Simulation summary

PBEsol gives a V_Au⁰ center (next to 8 Au, 1 Hf and 3 In) in HfAu6In (space group C2/m, no. 12) (32-atom cell, from the pure elements) a formation energy of 0.43 eV. HSE06 gives a neutral Mg-on-Ge antisite (8-fold site) in BaMg4Ge3 (space group P4/mmm) (32-atom cell, from the pure elements) (remark: doubtful: it includes the strain energy of another functional's geometry) a formation energy of 2.47 eV. BEEF-vdW gives a V_Cu⁰ center in ScCu2O4 (space group I4_1/a, no. 88) (28-atom cell, from the pure elements) (remark: doubtful: it includes the strain energy of another functional's geometry) a formation energy of 2.04 eV. r2SCAN gives a Zn_Y⁰ center (next to 2 Se, 3 Te and 1 Zn) in Y8ZnTe4Se3 (space group R-3m, no. 166) (32-atom cell, from the pure elements) a formation energy of 2.18 eV. SG4 predicts that a Mo_Se⁰ center (site 4 of 4) in WTiMo2Se8 (space group Imm2, no. 44) (24-atom cell, from the pure elements) (remark: doubtful: it includes the strain energy of another functional's geometry) has a formation energy of 3.90 eV. PET-OMat-S (machine-learned potential) predicts that a V_N⁰ center in cubic inverse perovskite Ba3SnN (40-atom cell, from the pure elements) has a formation energy of -0.48 eV. r2SCAN gives a neutral Hf vacancy in CuBiHfS4 (space group Imma) (28-atom cell, from the pure elements) a formation energy of 7.71 eV. PBEsol+D3(BJ) predicts that a V_O⁰ center in Mg3Al2Si3O12 (space group Ia-3d, no. 230) (80-atom cell, from the pure elements) (remark: doubtful: it includes the strain energy of another functional's geometry) has a formation energy of 6.11 eV. MACE-MPA-0 (machine-learned potential) gives a V_O⁰ center (site 2 of 5) in Sn3GeO5 (space group P2_1, no. 4) (36-atom cell, from the pure elements) a formation energy of 3.50 eV. r2SCAN gives a Hg_Zn⁰ center (site 2 of 2) in Cd2HgZn2S5 (space group Cm, no. 8) (30-atom cell, from the pure elements) a formation energy of 1.54 eV. r2SCAN gives a V_Sr⁰ center in SrNi2Ge (space group P6_3/mmc, no. 194) (32-atom cell, from the pure elements) a formation energy of 2.75 eV. r²SCAN+rVV10 predicts that a Sn_i⁰ center in Ba2Mg4Sn3Ge (space group P-4m2, no. 115) (30-atom cell, from the pure elements) (remark: doubtful: it includes the strain energy of another functional's geometry) has a formation energy of 1.68 eV.